## Ni2SnTe2, isolated sheet, parallel bilayer, Te-on-Te stacking
rev-vdW-DF2 results
WF: 5.06 eV

## NiTe, isolated sheet, double layer, interlayer rotation 180°, Te at the Ni top site
rVV10 results
remark: doubtful
WF: 4.73 eV

## Ni3GaTe2, isolated sheet, 2L, θ = 180°, Te atop Te
r²SCAN+D3(BJ) results
WF: 4.37 eV

## In2O, isolated sheet, 2L, parallel, top-layer In over bottom-layer O
r²SCAN+D4 results
WF: 4.26 eV

## Mn2SSe2, isolated sheet
SOGGA results
WF: 5.24 eV

## CoSe, isolated sheet, double layer, interlayer rotation 180°, Se at the Co top site
LDA results
WF: 4.39 eV

## PbSnSe2, isolated sheet, double layer, interlayer rotation 180°, Pb at the Sn top site
LDA results
remark: doubtful
WF: 5.51 eV

## SnHgSe2, isolated sheet, double layer, interlayer rotation 180°, Se at the Sn top site
PBEsol+D3 results
remark: doubtful
WF: 4.34 eV

## SnZnS2, isolated sheet, parallel-stacked bilayer with S in the hollow position
HSE results
remark: doubtful
WF: 3.16 eV

## Ni2AsSe2, sheet
r²SCAN+D3(BJ) results
WF: 5.33 eV

## Ti2PSe2, sheet, two layers, parallel, Se over Ti
r²SCAN+D3(BJ) results
WF: 5.44 eV

## HfBiTe, isolated sheet, 2L, parallel, top-layer Te over bottom-layer Hf
LDA results
WF: 4.89 eV

## TaSe2, isolated sheet, 2L, parallel, top-layer Se over bottom-layer Ta
HSEsol results
WF: 4.81 eV

## ZnSnO3, isolated sheet, parallel bilayer, O-on-O stacking
BEEF-vdW results
remark: doubtful
WF: 5.73 eV

## NpO2F2, isolated sheet
rev-vdW-DF2 results
remark: doubtful
WF: 7.30 eV

## MnSeTe, isolated sheet, 2L, parallel, top-layer Se over bottom-layer Mn
r²SCAN+rVV10 results
remark: doubtful
WF: 4.82 eV